At the r²SCAN+rVV10 level, K3Mg2B11P14 (P21) shows a volume of 15.4 Å³ per atom.